Simulation summary

DD-PBE0 on HSE06 geometries gives an Al_B-V_N pair in h-boron nitride (at the measured lattice, charge 0, spin 1/2, about C2 symmetry, nucleus: B with 3 N at 1.44 Å, 2.47 Å from the atom with the most spin, mean of 2 alike) an isotropic ¹¹B hyperfine coupling constant of 14.3 MHz, a ¹¹B anisotropic hyperfine constant b (A∥ = a + 2b) of 1.72 MHz, a C_Q(¹¹B) of 3.75 MHz and a net spin within the atom's Voronoi cell of 0.012 electrons.